Computed values

C32H30N2O8 in P1
functional: r2SCAN+rVV10
hole effective mass at 10° from [1−10]: 11 m0
hole effective mass at 17° from [110]: 26 m0

Pd2CoCs2S4 in Fmmm
functional: r2SCAN+rVV10
hole effective mass along b: 44 m0

ZrV(PO4)3 in R3c
functional: r2SCAN meta-GGA
ab-plane hole mass: 6.3 m0
m*h,∥c: 4.9 m0

NiSO4 in Cmcm
functional: r2SCAN+U
hole effective mass along a: 1.2 m0
m*h,∥c: 2.2 m0
hole effective mass along b: 2.5 m0

CrCoCsCl6 in C2
functional: r2SCAN+U+rVV10
effective hole mass along a direction 5° from the a axis: 5.9 m0
hole effective mass along b: 9.1 m0
mh at 5° to the (001) plane normal: 25 m0

AgBaSb in R3m
functional: r2SCAN+rVV10
ab-plane hole mass: 0.19 m0
m*h,∥c: 1.5 m0

NaSbP2S6 in P21
functional: r2SCAN meta-GGA
hole effective mass at 3° from [10−1]: 1.4 m0
hole effective mass at 24° from [101]: 2.8 m0
hole effective mass along b: 3.4 m0

BaCa2V2O8 in R-3
functional: r2SCAN meta-GGA
ab-plane hole mass: 10 m0
m*h,∥c: 3.0 m0

Li2AgBr2Cl in Cmc21
functional: r2SCAN+rVV10
m*h,∥c: 4.1 m0
hole effective mass along b: 5.9 m0
hole effective mass along a: 8.0 m0

MgTe2 in Pnnm
functional: r2SCAN+rVV10
m*h,∥c: 0.26 m0
hole effective mass along a: 0.71 m0
hole effective mass along b: 2.5 m0

K3Fr2H5 in C2/m
functional: r2SCAN+rVV10
mh at 2° to the (001) plane normal: 0.89 m0
effective hole mass along a direction 2° from the a axis: 2.0 m0
hole effective mass along b: 3.1 m0

C14H16O8S in P21
functional: r2SCAN+rVV10
hole effective mass at 18° from [101]: 2.8 m0
hole effective mass along b: 3.1 m0
hole effective mass at 27° from [10−1]: 13 m0

ZnYRbBr6 in P312
functional: r2SCAN+rVV10
ab-plane hole mass: 3.4 m0

TiCoY2O6 in P21/c
functional: r2SCAN+U
mh at 5° to the (001) plane normal: 2.9 m0
hole effective mass along b: 11 m0
effective hole mass along a direction 5° from the a axis: 14 m0

GaFrO2 in Ima2
functional: r2SCAN meta-GGA
hole effective mass along a: 1.6 m0
hole effective mass along b: 7.4 m0
m*h,∥c: 15 m0

MnLiKSe2 in I-4m2
functional: r2SCAN meta-GGA
ab-plane hole mass: 1.4 m0
m*h,∥c: 0.62 m0

CeBaK2O4 in P2/m
functional: r2SCAN meta-GGA
effective hole mass along a direction 13° from the a axis: 1.3 m0
mh at 13° to the (001) plane normal: 13 m0
hole effective mass along b: 22 m0

Cs2AgMnS4 in Fddd
functional: r2SCAN+rVV10
hole effective mass along a: 0.68 m0
m*h,∥c: 5.8 m0
hole effective mass along b: 28 m0

HgCeBr6 in P-31m
functional: r2SCAN+rVV10
ab-plane hole mass: 2.8 m0
m*h,∥c: 3.7 m0

C3Se2Cl4 in P21/m
functional: r2SCAN+rVV10
hole effective mass along b: 0.53 m0
hole effective mass at 2° from [101]: 3.9 m0
hole effective mass at 27° from [10−1]: 23 m0

UPb2Cs2Te6 in C2/m
functional: r2SCAN+rVV10
hole effective mass along b: 0.79 m0
effective hole mass along a direction 4° from the a axis: 1.1 m0
mh at 4° to the (001) plane normal: 9.1 m0

YPm2Cs3S6 in C2/m
functional: r2SCAN+rVV10
hole effective mass along b: 0.77 m0
hole effective mass along a: 0.77 m0
effective hole mass along the ab-plane normal: 4.4 m0

VCuKCl5 in C2/c
functional: r2SCAN+U
hole effective mass along b: 1.7 m0
hole effective mass at 16° from [101]: 2.1 m0
hole effective mass at 9° from [10−1]: 4.3 m0

MnRa3O5 in I4/mcm
functional: r2SCAN+U
ab-plane hole mass: 4.6 m0
m*h,∥c: 1.3 m0

ULi2Br6 in C2/m
functional: r2SCAN+U
hole effective mass along b: 3.9 m0
hole effective mass at 9° from [101]: 5.6 m0
hole effective mass at 9° from [10−1]: 15 m0

V12Sr16O39 in P1
functional: r2SCAN+U
hole effective mass along a: 1.0 m0
hole effective mass at 8° from the normal to the ac plane: 3.5 m0

NaSbO2F2 in P21/c
functional: r2SCAN meta-GGA
m*h,∥c: 8.3 m0
hole effective mass along b: 26 m0

Cu2LiF5 in Cmcm
functional: r2SCAN meta-GGA
hole effective mass along a: 39 m0
hole effective mass along b: 42 m0

CeNa2SbSe4 in P2/m
functional: r2SCAN+rVV10
hole effective mass along b: 22 m0

PaLi2RbBr8 in C2/m
functional: r2SCAN+rVV10
hole effective mass along b: 2.1 m0
hole effective mass along a: 2.1 m0

C6H10O in P212121
functional: r2SCAN+rVV10
hole effective mass along b: 3.7 m0
hole effective mass along a: 4.0 m0

BiBa4SbO8 in Cmmm
functional: r2SCAN meta-GGA
m*h,∥c: 0.72 m0
hole effective mass along a: 0.86 m0
hole effective mass along b: 19 m0